DFT results

* Y2ScRh3Ni3In3 in Imm2, #44: PET-OMAD-S (machine-learned potential) volume 16.6 Å³/atom